Computed values

Q: What does r²SCAN+rVV10 give for a (001)-oriented surface of InCd2AgS4 [I-42m, tetragonal] (a half layer of Cd termination above 2 S)?
A: The surface energy γ is 0.7 J/m^2.

Q: What does DFT-r2SCAN give for a (110)-oriented surface of AlGaZnO4 [Imma, orthorhombic] (a half layer of Zn termination above 2 O)?
A: The surface energy γ is 1.5 J/m^2.

Task: estimate the r²SCAN+rVV10 result for the (010) surface of Ba2ErCl7 [P21/c] (ending in Cl over Ba).
Answer: surface energy γ 0.5 J/m^2

Q: What does r²SCAN+rVV10 give for the (100) surface of K2Mg(CO3)2·4H2O [P21/c] (ending in H over O)?
A: The surface energy γ is 0.3 J/m^2.

Q: What does r²SCAN+rVV10 give for the (001) surface of BaGa2Se4 [Cccm] (ending in half a plane of Ba over Se)?
A: The surface energy γ is 0.6 J/m^2.

Task: estimate the DFT-r2SCAN result for a (100)-oriented surface of MoCaO4 [I41/amd, tetragonal] (O termination above CaMoO2).
Answer: surface energy γ 0.4 J/m^2

Q: What does r²SCAN+rVV10 give for the (110) surface of Rb2TiBr6 [Fm-3m] (ending in 2 Br over Rb2TiBr2)?
A: The surface energy γ is 0.2 J/m^2.

Task: estimate the DFT-r2SCAN result for the (101) surface of Ba2SrIn2O6 [I4/mmm] (ending in InO over O).
Answer: surface energy γ 0.8 J/m^2

Q: What does DFT-r2SCAN give for a (10-10)-oriented surface of Ga2Ho [P6/mmm, hexagonal] (a half layer of Ho termination above Ga)?
A: The surface energy γ is 1.5 J/m^2.

Task: estimate the DFT-r2SCAN result for a (001)-oriented surface of PtScSi [Pnma, orthorhombic] (Sc termination above PtSi).
Answer: surface energy γ 2.1 J/m^2

Q: What does DFT-r2SCAN give for the (010) surface of Mo9Se11 [Cmcm] (ending in Se over 2 Se)?
A: The surface energy γ is 0.2 J/m^2.

Q: What does DFT-r2SCAN give for a (100)-oriented surface of SrN2O6 [Pa-3, cubic] (2 O termination above N, O, Sr, O, N and O)?
A: The surface energy γ is 0.3 J/m^2.

Q: What does r²SCAN+rVV10 give for a (101)-oriented surface of Sn2Te3 [Pnma, orthorhombic] (a half layer of Te termination above Te, a half layer of Te and Sn)?
A: The surface energy γ is 0.3 J/m^2.

Task: estimate the r²SCAN+rVV10 result for a (001)-oriented surface of PbCs4O3 [P21, monoclinic] (Cs termination above 2 Cs) (remark: The ionisation energy lies outside the usual range, so it may be wrong).
Answer: surface energy γ 0.2 J/m^2

Task: estimate the DFT-r2SCAN result for a (010)-oriented surface of B-type AlP3O9 (O termination above PO3).
Answer: surface energy γ 0.5 J/m^2

Q: What does DFT-r2SCAN give for a (102)-oriented surface of NbGd3O7 [P-1, triclinic] (O termination above O and O)?
A: The surface energy γ is 0.9 J/m^2.